{"formula": "Ag7Al", "sg": "Pmmm", "xc": "DFT (PBEsol)", "density of states within about 0.2 eV of the Fermi level [states/eV per atom]": 0.271, "shear modulus (Hill average) [GPa]": 31.16, "Young's modulus (Hill average) [GPa]": 85.91, "Poisson's ratio (Hill average)": 0.379, "longitudinal speed of sound in a polycrystal [km/s]": 4.022, "transverse speed of sound in a polycrystal [km/s]": 1.777}
{"formula": "bcc Mo", "case": "biaxially strained by -0.75% in the (111) plane", "xc": "r2SCAN meta-GGA", "density of states within about 0.2 eV of the Fermi level [states/eV per atom]": 0.567, "mean Fermi velocity [10⁵ m/s]": 8.431, "energy relative to the unstrained cell [meV/atom]": 2.635, "mean in-plane stress, positive in tension [GPa]": -3.357}
{"formula": "A15 V3Rh", "xc": "optB86b-vdW", "remark": "doubtful", "density of states within about 0.2 eV of the Fermi level [states/eV per atom]": 0.841}
{"formula": "LaIr2GeSi", "sg": "I4mm", "xc": "LDA (VWN)", "density of states within about 0.2 eV of the Fermi level [states/eV per atom]": 0.376}
{"formula": "Fe2Co", "sg": "P-3m1", "case": "+2.4% biaxial (0001) strain at constant perpendicular cell length", "xc": "DFT (PBEsol)", "density of states within about 0.2 eV of the Fermi level [states/eV per atom]": 0.651, "mean Fermi velocity [10⁵ m/s]": 4.149, "spin polarisation near the Fermi level [%]": -49.48, "largest spin moment on one atom [μB]": 2.562, "magnetocrystalline anisotropy (positive for an easy axis) [meV/atom]": 0.054, "magnetocrystalline anisotropy per volume (positive for an easy axis) [MJ/m³]": 0.748}
{"formula": "Ba4PtPd", "sg": "C2/m", "xc": "BEEF-vdW", "density of states within about 0.2 eV of the Fermi level [states/eV per atom]": 0.500}
{"formula": "RuPd3", "sg": "Pm-3m", "case": "same cell size and shape as FePd3", "xc": "r2SCAN+SOC", "density of states within about 0.2 eV of the Fermi level [states/eV per atom]": 1.427}
{"formula": "Ru3RhCo6", "sg": "P3m1", "case": "+1.5% [1-100] uniaxial strain", "xc": "DFT (PBEsol)", "remark": "doubtful", "density of states within about 0.2 eV of the Fermi level [states/eV per atom]": 1.086, "energy relative to the unstrained cell [meV/atom]": 9.815}
{"formula": "ZrNbSi2Bi2", "sg": "P4mm", "xc": "MS-PBEl", "density of states within about 0.2 eV of the Fermi level [states/eV per atom]": 0.296}
{"formula": "Zr2WSi2", "sg": "P4/mbm", "case": "+2.4% biaxial strain in the (001) plane, other dimensions held", "xc": "LAK", "density of states within about 0.2 eV of the Fermi level [states/eV per atom]": 0.301}
{"formula": "FeCo4Pt", "sg": "P6/mmm", "case": "[0001]–[11-20] shear strain: +3%", "xc": "r2SCAN+rVV10", "remark": "doubtful: the average over energy may be far from the value at the Fermi level itself, and can even change the other way", "density of states within about 0.2 eV of the Fermi level [states/eV per atom]": 0.710}
{"formula": "W3Mo2Ru3", "sg": "Pm", "case": "under 5 GPa pressure", "xc": "TM", "density of states within about 0.2 eV of the Fermi level [states/eV per atom]": 0.979}
{"formula": "TiNb3CN3", "sg": "P3m1", "xc": "MS2", "density of states within about 0.2 eV of the Fermi level [states/eV per atom]": 0.427}
{"formula": "Hf3TaC2N2", "sg": "R-3m", "xc": "BEEF-vdW", "density of states within about 0.2 eV of the Fermi level [states/eV per atom]": 0.281}
{"formula": "FeNiAl2", "sg": "P4/mmm", "xc": "WC", "density of states within about 0.2 eV of the Fermi level [states/eV per atom]": 0.552, "mean Fermi velocity [10⁵ m/s]": 3.213}
{"formula": "MgTaRuPt", "sg": "F-43m", "xc": "vdW-DF3-opt2", "density of states within about 0.2 eV of the Fermi level [states/eV per atom]": 0.791, "mean Fermi velocity [10⁵ m/s]": 3.240}
{"formula": "Cu3In2Sb", "sg": "P4/mmm", "xc": "AM05", "density of states within about 0.2 eV of the Fermi level [states/eV per atom]": 0.348}
{"formula": "Ga4NAs2P", "sg": "R3m", "case": "under 7.5 GPa pressure", "xc": "r2SCAN meta-GGA", "density of states within about 0.2 eV of the Fermi level [states/eV per atom]": 0.050}
{"formula": "Cu2Al5", "sg": "R-3m", "case": "biaxially strained by -0.8% in the (0001) plane", "xc": "r2SCAN meta-GGA", "density of states within about 0.2 eV of the Fermi level [states/eV per atom]": 0.306, "energy relative to the unstrained cell [meV/atom]": 1.228, "mean in-plane stress, positive in tension [GPa]": -1.776}
{"formula": "BiTe", "sg": "P63/mmc", "xc": "r2SCAN meta-GGA", "remark": "doubtful", "density of states within about 0.2 eV of the Fermi level [states/eV per atom]": 0.605}
{"formula": "CrTi2HfN4", "sg": "Cmmm", "case": "+1% uniaxial strain along [010]", "xc": "r2SCAN+rVV10", "density of states within about 0.2 eV of the Fermi level [states/eV per atom]": 0.423, "spin polarisation near the Fermi level [%]": -5.46, "largest spin moment on one atom [μB]": 2.352}
{"formula": "MgGa6Al", "sg": "P4/mmm", "case": "under 7.5 GPa pressure", "xc": "HSE06 hybrid DFT", "remark": "doubtful: the k-mesh, or the interpolation on it, may be too coarse", "density of states within about 0.2 eV of the Fermi level [states/eV per atom]": 0.292}
{"formula": "Ta4Rh", "sg": "I4/m", "case": "biaxially strained by -1.5% in the (001) plane", "xc": "BEEF-vdW", "density of states within about 0.2 eV of the Fermi level [states/eV per atom]": 0.697}
{"formula": "Hf3Zr3PdSb2", "sg": "P-62m", "case": "+3% biaxial strain in the (0001) plane", "xc": "r2SCAN meta-GGA", "density of states within about 0.2 eV of the Fermi level [states/eV per atom]": 0.492, "energy relative to the unstrained cell [meV/atom]": 27.07, "mean in-plane stress, positive in tension [GPa]": 6.575}